Relaxed structures from a DFT study of Nb on Zr's site next to interstitial H in ZrO2 (P21/c)

They can include metastable forms and reference structures, such as a clean host or a free molecule. Learned potentials proposed many of the starting structures, and made any amorphous part.

A periodic cell (HNbO96Zr47, charge +1, net moment 1 μB), relaxed in r2SCAN:
145
Lattice="-4.2817 -10.4501 -5.2588 4.2817 -10.4501 5.2588 -11.1779 5.2251 5.2588" pbc="T T T"
Zr -3.386 -10.21 -3.735
O -4.977 -9.039 -2.762
O -4.499 -11.777 -2.523
O -4.465 -6.572 -2.55
O -2.641 -14.824 -1.793
O -7.822 -9.608 -1.789
O -2.651 -9.586 -1.812
O -2.637 -4.363 -1.802
Zr -6.064 -10.652 -1.531
Zr -6.056 -5.453 -1.527
Zr -3.82 -13.274 -1.108
Zr -8.986 -8.066 -1.074
Zr -3.816 -8.055 -1.105
O -2.022 -17.463 -0.75
O -7.226 -12.201 -0.846
O -2.084 -12.197 -0.824
O -12.388 -6.971 -0.82
O -7.243 -6.976 -0.818
O -2.082 -6.971 -0.83
O -0.253 -19.598 -0.105
O -5.389 -14.414 -0.115
O -0.234 -14.403 -0.112
O -10.559 -9.189 -0.102
O -5.396 -9.186 -0.123
O -0.245 -9.181 -0.115
O -10.546 -3.963 -0.12
O -5.396 -3.971 -0.114
O -0.245 -3.943 -0.114
O -4.91 -11.719 0.111
O -10.069 -6.498 0.12
O -4.908 -6.496 0.1
O -3.062 -13.935 0.815
O -8.228 -8.704 0.835
O -3.071 -8.706 0.814
O -13.371 -3.48 0.812
O -8.227 -3.497 0.807
O -3.079 -3.459 0.838
Nb -1.2 -18.001 1.083
Zr -6.486 -12.839 1.097
Zr -1.333 -12.843 1.104
Zr -11.651 -7.614 1.11
Zr -6.491 -7.618 1.102
Zr -1.343 -7.617 1.088
Zr -11.639 -2.392 1.099
Zr -6.514 -2.418 1.097
Zr -1.337 -2.385 1.094
H -3.522 -18.211 1.444
Zr -4.243 -15.441 1.525
Zr 0.918 -15.434 1.525
Zr -9.408 -10.237 1.531
Zr -4.249 -10.234 1.524
Zr 0.897 -10.237 1.534
Zr -9.413 -5.011 1.531
Zr -4.253 -5.007 1.525
Zr 0.902 -4.998 1.525
Zr -4.319 0.126 1.571
O -2.513 -16.598 1.811
O -7.669 -11.316 1.799
O -2.513 -11.318 1.811
O -12.837 -6.089 1.807
O -7.674 -6.096 1.813
O -2.509 -6.082 1.802
O -7.674 -0.88 1.819
O -2.513 -0.794 1.754
O -5.821 -14.335 2.507
O -0.676 -14.333 2.514
O -10.989 -9.108 2.522
O -5.821 -9.105 2.512
O -0.672 -9.096 2.513
O -10.986 -3.882 2.514
O -5.827 -3.876 2.52
O -0.672 -3.873 2.513
O -5.845 1.337 2.517
O -5.331 -17.039 2.739
O -10.5 -11.795 2.736
O -5.346 -11.796 2.739
O -10.509 -6.57 2.748
O -5.343 -6.569 2.738
O -0.188 -6.571 2.745
O -10.497 -1.347 2.745
O -5.346 -1.343 2.741
O -0.194 -11.793 2.754
O -8.646 -14.813 3.442
O -3.495 -14.812 3.437
O -3.492 -9.578 3.447
O -8.655 -4.348 3.449
O -8.66 -9.583 3.456
O 1.633 -9.578 3.525
O -3.509 -4.369 3.456
O -8.664 0.87 3.452
Zr -6.919 -15.902 3.731
Zr -12.069 -10.658 3.731
Zr -6.922 -10.668 3.729
Zr -1.773 -10.675 3.733
Zr -12.086 -5.442 3.731
Zr -6.925 -5.444 3.731
Zr -1.777 -5.436 3.731
Zr -12.071 -0.217 3.73
Zr -6.947 -0.22 3.746
Zr -9.824 -13.285 4.144
Zr -4.695 -13.285 4.148
Zr 0.451 -8.027 4.107
Zr 0.465 -13.288 4.158
Zr -9.837 -8.052 4.156
Zr -4.686 -8.06 4.15
Zr -9.847 -2.836 4.16
Zr -4.687 -2.841 4.167
Zr -9.843 2.399 4.154
O -8.091 -12.202 4.427
O -2.961 -12.198 4.434
O 2.204 -12.206 4.43
O -8.108 -6.959 4.447
O -2.932 -6.982 4.435
O -8.12 -1.74 4.457
O -6.261 -9.18 5.143
O -1.031 -9.195 5.156
O -6.267 -3.961 5.151
O -10.874 -11.708 5.348
O -5.776 -11.72 5.371
O -0.649 -11.743 5.381
O -10.938 -6.485 5.381
O -5.773 -6.496 5.371
O -0.599 -6.508 5.378
O -10.941 -1.259 5.375
O -5.785 -1.273 5.37
O -10.938 3.979 5.368
O -9.091 -8.687 6.087
O -3.928 -8.722 6.07
O -9.104 -3.483 6.1
O -3.935 -3.482 6.074
O -9.097 1.743 6.083
O 1.167 -8.531 6.259
Zr -7.354 -7.608 6.365
Zr -2.22 -7.622 6.362
Zr -7.363 -2.397 6.368
Zr -5.127 -10.236 6.784
Zr -5.122 -5.008 6.785
O -8.534 -11.31 7.062
O -8.544 -6.079 7.085
O -3.382 -6.1 7.063
O -8.558 -0.886 7.097
O -6.699 -9.103 7.771
O -6.698 -3.884 7.78
O -6.215 -6.568 8.001
Zr -7.794 -5.439 9

A periodic cell (HNbO96Zr47), relaxed in r2SCAN:
145
Lattice="-4.2817 -10.4501 -5.2588 4.2817 -10.4501 5.2588 -11.1779 5.2251 5.2588" pbc="T T T"
Zr -3.381 -10.229 -3.73
O -4.958 -9.11 -2.745
O -4.482 -11.795 -2.515
O -4.48 -6.572 -2.508
O -2.618 -14.793 -1.817
O -7.8 -9.579 -1.811
O -2.627 -9.564 -1.805
O -2.629 -4.346 -1.81
Zr -6.061 -10.667 -1.532
Zr -6.058 -5.443 -1.531
Zr -3.801 -13.278 -1.122
Zr -3.817 -8.055 -1.096
Zr -8.982 -8.048 -1.12
O -2.073 -17.423 -0.821
O -7.243 -12.202 -0.825
O -2.073 -12.179 -0.809
O -7.244 -6.964 -0.826
O -12.418 -6.945 -0.766
O -2.106 -6.938 -0.773
O -5.327 -14.385 -0.165
O -0.237 -19.633 -0.114
O -0.234 -14.406 -0.116
O -10.549 -9.182 -0.126
O -5.396 -9.178 -0.123
O -0.245 -9.174 -0.108
O -10.544 -3.959 -0.12
O -5.398 -3.961 -0.114
O -0.247 -3.956 -0.107
O -4.921 -11.716 0.11
O -10.069 -6.497 0.111
O -4.917 -6.488 0.12
O -3.059 -13.922 0.822
O -8.225 -8.707 0.806
O -3.083 -8.695 0.843
O -13.366 -3.494 0.814
O -8.215 -3.492 0.817
O -3.079 -3.486 0.832
Zr -1.336 -18.069 1.101
Zr -6.491 -12.848 1.097
Zr -1.33 -12.841 1.103
Zr -11.654 -7.618 1.113
Zr -6.496 -7.619 1.096
Zr -1.354 -7.6 1.143
Zr -11.64 -2.391 1.106
Zr -6.489 -2.394 1.103
Zr -1.345 -2.397 1.116
Zr 0.903 -15.455 1.531
Zr -4.247 -15.449 1.507
Zr -9.402 -10.225 1.521
Zr -4.252 -10.245 1.519
Zr 0.899 -10.228 1.528
Zr -9.405 -5.005 1.526
Zr -4.252 -5.015 1.523
Zr 0.876 -5.009 1.549
Zr -4.263 0.233 1.521
O -2.519 -16.543 1.806
O -7.673 -11.326 1.805
O -2.51 -11.314 1.801
O -12.836 -6.104 1.835
O -7.67 -6.094 1.813
O -7.678 -0.87 1.805
O -2.529 -0.869 1.814
O -2.523 -6.069 1.874
O -5.842 -14.345 2.486
O -0.673 -14.334 2.515
O -10.978 -9.109 2.512
O -5.834 -9.106 2.504
O -0.678 -9.1 2.517
O -10.978 -3.878 2.515
O -5.785 -3.879 2.529
O -0.708 -3.898 2.535
O -5.839 1.38 2.487
O -5.365 -16.997 2.719
O -10.502 -11.794 2.742
O -5.357 -11.811 2.739
O -0.197 -11.796 2.75
O -10.499 -6.568 2.746
O -5.342 -6.568 2.746
O -5.358 -1.334 2.749
O -0.229 -6.544 2.791
O -10.502 -1.339 2.755
O -8.649 -14.785 3.442
O -3.51 -14.806 3.438
O -8.649 -9.573 3.435
O 1.649 -9.579 3.443
O -8.648 -4.343 3.443
O -8.649 0.898 3.427
O -3.55 -9.66 3.457
O -3.452 -4.371 3.486
Zr -6.937 -15.909 3.736
Zr -12.076 -10.675 3.732
Zr -6.926 -10.677 3.73
Zr -1.778 -10.674 3.736
Zr -12.073 -5.439 3.742
Zr -6.923 -5.449 3.737
Zr -12.081 -0.221 3.743
Zr -6.933 -0.208 3.723
Nb -1.843 -5.444 3.815
Zr -4.687 -8.085 4.123
Zr -9.844 -13.282 4.158
Zr -4.689 -13.29 4.151
Zr 0.46 -13.282 4.16
Zr -9.839 -8.06 4.155
Zr 0.458 -8.052 4.152
O -2.837 -7.151 4.242
Zr -9.844 -2.831 4.163
Zr -4.703 -2.813 4.175
Zr -9.847 2.395 4.166
O -2.949 -12.212 4.439
O -8.107 -6.962 4.444
O -8.117 -1.722 4.448
O -8.117 -12.179 4.451
O 2.187 -12.193 4.452
O -6.269 -9.189 5.136
O -1.102 -9.192 5.139
O -6.274 -3.958 5.142
O -0.579 -6.499 5.347
O -10.932 -11.717 5.379
O -5.782 -11.722 5.377
O -0.636 -11.723 5.38
O -10.925 -6.491 5.376
O -5.765 -6.499 5.368
H -2.585 -5.367 5.36
O -10.947 -1.272 5.399
O -5.781 -1.273 5.371
O -10.946 3.956 5.385
O -3.929 -8.71 6.033
O -9.082 -8.721 6.071
O 1.216 -8.708 6.078
O -9.088 -3.489 6.073
O -3.956 -3.478 6.087
O -9.098 1.725 6.081
Zr -2.222 -7.57 6.314
Zr -7.358 -7.617 6.363
Zr -7.368 -2.388 6.366
Zr -5.121 -10.218 6.775
Zr -5.136 -5.008 6.8
O -8.555 -11.339 7.092
O -8.552 -6.104 7.071
O -8.563 -0.885 7.083
O -3.507 -6.216 7.171
O -6.701 -9.106 7.772
O -6.705 -3.882 7.776
O -6.242 -6.57 8.014
Zr -7.808 -5.448 8.998

A periodic cell (HNbO96Zr47, charge -1, net moment 1 μB), relaxed in r2SCAN:
145
Lattice="-4.2817 -10.4501 -5.2588 4.2817 -10.4501 5.2588 -11.1779 5.2251 5.2588" pbc="T T T"
Zr -3.384 -10.228 -3.723
O -4.954 -9.103 -2.744
O -4.482 -11.786 -2.507
O -4.476 -6.568 -2.503
O -2.613 -14.8 -1.816
O -7.795 -9.564 -1.818
O -2.629 -9.564 -1.795
O -2.624 -4.346 -1.811
Zr -6.065 -10.667 -1.527
Zr -6.056 -5.442 -1.527
Zr -3.809 -13.29 -1.115
Zr -8.989 -8.044 -1.131
Zr -3.819 -8.049 -1.089
O -2.054 -17.439 -0.833
O -7.249 -12.177 -0.807
O -2.074 -12.183 -0.81
O -7.248 -6.956 -0.825
O -2.102 -6.941 -0.777
O -12.426 -6.938 -0.748
O -0.231 -19.637 -0.113
O -0.23 -14.409 -0.118
O -5.332 -14.334 -0.116
O -10.552 -9.171 -0.131
O -5.399 -9.172 -0.124
O -0.244 -9.175 -0.107
O -10.55 -3.959 -0.112
O -5.394 -3.961 -0.112
O -0.243 -3.956 -0.111
O -4.914 -11.703 0.112
O -10.071 -6.495 0.109
O -4.916 -6.488 0.126
O -3.036 -13.941 0.818
O -8.225 -8.708 0.798
O -13.367 -3.491 0.822
O -8.221 -3.494 0.817
O -3.07 -3.488 0.822
O -3.087 -8.687 0.855
Zr -1.341 -18.069 1.1
Zr -6.486 -12.853 1.097
Zr -1.329 -12.844 1.102
Zr -11.656 -7.619 1.116
Zr -6.494 -7.617 1.095
Zr -1.344 -7.597 1.143
Zr -11.638 -2.392 1.105
Zr -6.488 -2.398 1.103
Zr -1.343 -2.392 1.123
Zr -4.257 -15.453 1.501
Zr 0.903 -15.456 1.532
Zr -9.399 -10.225 1.516
Zr -4.251 -10.244 1.519
Zr 0.9 -10.228 1.528
Zr -9.408 -5.007 1.53
Zr 0.874 -5.014 1.549
Zr -4.271 0.241 1.519
Zr -4.234 -5.006 1.557
O -2.515 -16.546 1.807
O -7.678 -11.322 1.812
O -2.508 -11.317 1.796
O -12.837 -6.1 1.84
O -7.681 -6.103 1.815
O -7.677 -0.87 1.801
O -2.534 -0.875 1.822
O -2.49 -6.055 1.871
O -5.849 -14.346 2.504
O -0.67 -14.335 2.517
O -10.974 -9.11 2.511
O -5.837 -9.111 2.499
O -0.687 -9.116 2.516
O -10.981 -3.879 2.518
O -5.828 -3.883 2.515
O -0.688 -3.876 2.525
O -5.836 1.386 2.485
O -5.373 -16.982 2.711
O -10.496 -11.797 2.746
O -5.359 -11.819 2.736
O -0.194 -11.8 2.749
O -10.502 -6.57 2.747
O -5.351 -6.576 2.744
O -0.165 -6.579 2.731
O -10.502 -1.344 2.747
O -5.356 -1.339 2.745
O -8.653 -14.78 3.449
O -3.509 -14.806 3.433
O -8.648 -9.571 3.438
O 1.652 -9.585 3.436
O -8.655 -4.352 3.448
O -8.651 0.89 3.435
O -3.566 -9.695 3.466
O -3.509 -4.347 3.476
Zr -6.943 -15.91 3.739
Zr -12.076 -10.677 3.729
Zr -6.924 -10.677 3.728
Zr -1.778 -10.677 3.737
Zr -12.077 -5.441 3.746
Zr -6.919 -5.449 3.736
Zr -12.076 -0.221 3.741
Zr -6.923 -0.207 3.719
Nb -1.783 -5.454 3.817
Zr -4.677 -8.088 4.128
Zr 0.456 -8.053 4.142
Zr -9.846 -13.281 4.161
Zr -4.691 -13.295 4.151
Zr 0.461 -13.286 4.163
Zr -9.837 -8.061 4.155
Zr -9.842 -2.83 4.161
Zr -4.689 -2.841 4.162
Zr -9.844 2.393 4.169
O -2.855 -7.211 4.261
O -2.946 -12.226 4.433
O -8.109 -6.964 4.444
O -8.113 -1.729 4.436
O -8.117 -12.178 4.455
O 2.188 -12.191 4.452
O -6.28 -9.195 5.141
O -1.095 -9.203 5.136
O -6.281 -3.958 5.144
O -0.507 -6.526 5.343
O -10.928 -11.718 5.384
O -5.779 -11.725 5.372
O -0.636 -11.727 5.379
O -10.925 -6.492 5.375
O -5.773 -6.499 5.372
H -2.5 -5.458 5.443
O -10.939 -1.268 5.374
O -5.791 -1.257 5.375
O -10.946 3.956 5.392
O -3.942 -8.713 6.048
O -9.084 -8.719 6.073
O 1.234 -8.726 6.068
O -9.09 -3.483 6.074
O -3.955 -3.484 6.096
O -9.096 1.729 6.084
Zr -2.245 -7.523 6.269
Zr -7.356 -7.62 6.363
Zr -7.362 -2.384 6.361
Zr -5.12 -10.219 6.774
Zr -5.138 -5.006 6.803
O -8.553 -11.337 7.09
O -8.552 -6.104 7.066
O -8.544 -0.872 7.069
O -3.551 -6.242 7.215
O -6.701 -9.109 7.773
O -6.707 -3.882 7.776
O -6.253 -6.573 8.021
Zr -7.81 -5.45 8.999
